DFT results

RbAl2GeAs (P3m1) (temperature: 300) was studied in Boltzmann equation in PET-MAD, on a structure that the potential relaxed and DFT didn't, where its thermal-conductivity-weighted median phonon mean free path at room temperature from the BTE with a machine-learning interatomic potential equals 16.4 nm, its lattice thermal conductivity κ<sub>a</sub> at room temperature (Boltzmann transport, ML potential) equals 4.16 W m⁻¹ K⁻¹, its lattice contribution to the thermal conductivity along b at room temperature (Boltzmann transport, ML interatomic potential) equals 4.16 W m⁻¹ K⁻¹ and its lattice thermal conductivity along [001] at room temperature obtained by solving the BTE with MLIP force constants equals 1.79 W m⁻¹ K⁻¹. KAl<sub>2</sub>GeAs (P6<sub>3</sub>mc) (temperature: 300) was studied in Boltzmann equation in PET-MAD, on a structure that the potential relaxed and DFT didn't, where its thermal-conductivity-weighted median phonon mean free path at room temperature from the BTE with a machine-learning interatomic potential equals 27.5 nm, its lattice thermal conductivity κ<sub>a</sub> at room temperature (Boltzmann transport, ML potential) equals 7.36 W m⁻¹ K⁻¹, its lattice contribution to the thermal conductivity along b at room temperature (Boltzmann transport, ML interatomic potential) equals 7.36 W m⁻¹ K⁻¹ and its lattice thermal conductivity along [001] at room temperature obtained by solving the BTE with MLIP force constants equals 1.76 W m⁻¹ K⁻¹. ordered Cs<sub>0.5</sub>Li<sub>0.5</sub>ScSi<sub>2</sub>O<sub>6</sub> (C2/m) (temperature: 300) was studied in Boltzmann equation in PET-MAD, on a structure that the potential relaxed and DFT didn't, where its thermal-conductivity-weighted median phonon mean free path at room temperature from the BTE with a machine-learning interatomic potential equals 12.0 nm, its lattice thermal conductivity κ<sub>a</sub> at room temperature (Boltzmann transport, ML potential) equals 10.36 W m⁻¹ K⁻¹, its lattice contribution to the thermal conductivity along b at room temperature (Boltzmann transport, ML interatomic potential) equals 9.99 W m⁻¹ K⁻¹ and its lattice thermal conductivity along [001] at room temperature obtained by solving the BTE with MLIP force constants equals 1.01 W m⁻¹ K⁻¹. Within Boltzmann equation in PET-MAD, on a structure that the potential relaxed and DFT didn't, Sn<sub>3</sub>TeSe<sub>2</sub> (Pnma) (temperature: 300) is found to have a thermal-conductivity-weighted median phonon mean free path at room temperature from the BTE with a machine-learning interatomic potential of 12.4 nm.